With GGA-PBEsol, we obtain for the H_i (q = 0) defect in ordered Ba0.5Sr0.5Mg2 (F-43m) (24-atom cell) a density of states within about 0.4 eV of the Fermi level of 0.756 states/eV per atom. With r²SCAN, we obtain for Sr2La2CoTe2O12 (R-3) (remark: doubtful: two programs disagree under PBEsol) a volume of 13.1 Å³ per atom. With r2SCAN+SOC, we obtain for a neutral C vacancy (site 4 of 4) in WMo3C2 (P2) (24-atom cell) a density of states within about 0.4 eV of the Fermi level of 0.536 states/eV per atom. Calculations on a (1 1 0) slab of FeCo4Ga5 (P4/mmm) (8.0 Å film) with PET-OMat-S (machine-learned potential) yield a surface energy of 1.29 J/m². Calculations on a (0 0 1) slab of YCo4Sn2Ge4 (I-42m) (8.3 Å film) with r²SCAN yield a work function of 4.89 eV. With HSE, we obtain for moncheite (PtTe2) a density of states within about 0.4 eV of the Fermi level of 0.298 states/eV per atom. Calculations on a (1 0 0) slab of SrNi2Si (Pmmn) (6.0 Å film) with HSE yield a computed band gap of 0.00 eV. With SevenNet-l3i5+D3(BJ) (machine-learned potential), we obtain for the Rb_Cs defect in Cs2ThCl6 (Fm-3m) (1 in 8) a substitution energy of 0.24 eV. Calculations on In5AlN4P2 (P3m1) with PET-OMAD-S (machine-learned potential) yield a bulk modulus of 102 GPa. With r²SCAN, we obtain for the V_Pt (q = 0) defect (next to 4 Hf and 8 Pt) in ScHfPt6 (P4/mmm) (32-atom cell) (remark: doubtful) a density of states within about 0.4 eV of the Fermi level of 0.412 states/eV per atom. With r²SCAN, we obtain for In3As2Sb (Cmc21) a volume of 30.6 Å³ per atom. With HSE, we obtain for a (0001) slab of Ca2Mg4Zn (R-3m) (7.4 Å film) (remark: doubtful) a work function of 3.65 eV. Calculations on a sheet of HfTi2Te6 with HLE17 (remark: doubtful: the moment doesn't fit the electron count, so bands are partly filled on this k-mesh) yield a computed gap between filled and empty levels of 0.000 eV. With DD-PBE0, we obtain for ordered W0.5Mo0.5STe (Pm) a computed widest gap near the Fermi level of 0.919 eV and a computed gap between filled and empty levels of 0.919 eV. Calculations on stannite Cu2ZnGeSe4 (I-42m) with r²SCAN yield a computed widest gap near the Fermi level of 0.209 eV and a computed gap between filled and empty levels of 0.091 eV. In the lab, Cu2ZnGeSe4 (tetragonal) shows a band gap of 1.63 eV. With r2SCAN+D3(BJ)-ATM, we obtain for CdSnO3 (R3c) (remark: doubtful: it includes the strain energy of another functional's geometry) a formation energy of -1.67 eV per atom. Calculations on CaScSe2 (P4/nmm) with LDA yield a density of states within about 0.2 eV of the Fermi level of 0.373 states/eV per atom. With rVV10, we obtain for Hf2VS3Se3 (Cm) a lattice constant a of 18.87 Å, a lattice constant b of 3.621 Å, a lattice constant c of 5.947 Å, a density of 6.056 g/cm³, a mean distance to the nearest neighbour of 2.529 Å and a β of the conventional cell of 90.07 °. Calculations on the Sc_Pd (q = 0) defect in ScTiPd2 (P4/mmm) (32-atom cell) with HSE yield a density of states within about 0.4 eV of the Fermi level of 0.765 states/eV per atom. Calculations on a (11-20) slab of IrCo3Ni2 (P3m1) (7.7 Å film) with LDA yield a density of states within about 0.2 eV of the Fermi level of 1.562 states/eV per atom, a spin polarisation near the Fermi level of -51.74 % and a largest spin moment on one atom of 1.846 μB. Calculations on Lu substituting for Y in Y3AuAl3Ge2 (P31m) (1 in 9) with HSE yield a substitution energy of 0.24 eV. Calculations on AgZnBi (C2/m) with GGA-PBEsol yield a density of states within about 0.4 eV of the Fermi level of 0.260 states/eV per atom. With r2SCAN+D3(BJ), we obtain for a sheet of rhombohedral As (1 layer) an electron affinity of 3.72 eV. With HISS, we obtain for a (110) film of Ta3Nb4Rh (about 9 Å thick) a computed band gap of 0.00 eV.